Compound	Symmetry	Case	Functional	Remark	Result
orthorhombic antiperovskite Ca3GeO	Pnma, no. 62	(1 0 0) surface plane	r²SCAN	on (100), C next to Ca, H to Ca and Ge	barrier to splitting adsorbed CH4 in r2SCAN 0.89 eV; barrier to splitting gaseous CH4 in r2SCAN 0.76 eV; energy of CH4's fragments side by side in r2SCAN 0.06 eV; transition-state energy for splitting CH4 in r2SCAN 0.76 eV
Ta5GaSi3	Pnma, no. 62	(0 1 1) surface plane	r²SCAN	-	work function 4.59 eV
TiVB3	Cmcm, no. 63	-	r²SCAN	-	volume 8.7 Å³ per atom
YCu2ScS4	Pm, no. 6	neutral sulfur vacancy (V_S), S-rich conditions	r²SCAN	-	formation energy 3.43 eV